Simulation summary

- BAl4PSb2As2 (No. 6): LDA computed energy gap 0.00 eV
- β-CdUO4(010), slab thickness = 14.1 Å: HSEsol computed energy gap 3.84 eV
- CsCuS (Cmcm): r2SCAN+SOC computed energy gap 1.85 eV
- Co3Pt2Ni4 (C2/m): HISS computed energy gap 0.00 eV
- SnPb2S3(010) (No. 44), slab thickness = 8.8 Å: r²SCAN computed energy gap 0.58 eV
- Mo2As3 (No. 12): HISS computed energy gap 0.00 eV
- Au4CuGa2 (Pbam), (010) surface, 12.0 Å film: HSEsol computed energy gap 0.00 eV
- Pb2Cl5F (No. 107): GLLB-SC computed energy gap 2.19 eV
- Y2MgSe3 (No. 139): mBEEF computed energy gap 0.00 eV
- Sc4S5Se (C2/m), (010) surface, 3.7 Å film: N12-SX computed energy gap 2.69 eV
- BiBa2Li2Sb (No. 74): GGA-PBEsol (remark: doubtful: the gap is so narrow that the bands may be crossed or inverted) computed energy gap 0.11 eV
- HgNaPS4(100) (No. 82), slab thickness = 9.5 Å: HSE (remark: doubtful: the cells may differ in a second way, such as a distortion that only some of them made, so their differences needn't come from the stated change) computed energy gap 3.52 eV
- Ni8CoFe (No. 83): HSE computed energy gap 0.00 eV
- Ga5AgCa6(010) (No. 65), slab thickness = 15.3 Å: HSEsol computed energy gap 0.00 eV
- Ag2SrTe2(001) (No. 15), slab thickness = 10.1 Å: HISS computed energy gap 2.64 eV
- GaTi4C2S(11-20) (No. 187), slab thickness = 7.8 Å: r2SCAN+D3(BJ)-ATM computed energy gap 0.00 eV
- PdRu5Zr6 (No. 71): HSE computed energy gap 0.00 eV
- Ag5Pt, (10-10) thin film, ~13 Å thick ({11-20} of the parent hexagonal lattice): HISS computed energy gap 0.00 eV
- WTaN (No. 157): HSE computed energy gap 0.00 eV
- Cd2Zn3S2Se3 (Imm2), (100) surface, 4.0 Å film: HSE computed energy gap 3.01 eV
- AsP5Te6 (No. 8): HSE12s computed energy gap 0.00 eV
- β-SrHN: HSEsol computed energy gap 3.07 eV
- ZnHgTe2 (No. 156): B1WC computed energy gap 0.95 eV
- Mg2Ta2O7 (P-1), (010) surface, 5.1 Å film: HSE computed energy gap 5.69 eV